hexagonal TiMo2GaC2 [P63/mmc] / vdW-DF3-opt1 / average volume per atom: 12 A^3/atom
orthorhombic Ir6Zn3ZrAl2 [Immm], +0.75% isotropic strain within the (100) plane / r²SCAN / average volume per atom: 14 A^3/atom